Calculated properties

RhPd (I41/amd) / r²SCAN / formation energy: 0.09 eV per atom